Computed values

monoclinic hafnia, (010) biaxial strain, ε = -4.5% by DFT (PBE) -> electron band mass 1.07 m₀